Computed values

crystal & system & theory & distance from the Pt centre to the nearest ligand Cl atom [Å] & maximum centre-to-ligand Pt–Cl distance [Å] & Pt–P distance [Å] & Cl–Pt–Cl valence angle [degrees] & θ$_{min}$(Cl–Pt–P) [degrees] & maximum Cl-Pt-P angle [degrees] \\
\hline
gaseous PtCl2(PMe3)⁺ & doublet, cation of: dichloro(trimethylphosphine)platinum & ωB97X-D3(BJ) & 2.185 & 2.196 & 2.220 & 171 & 91 & 98 \\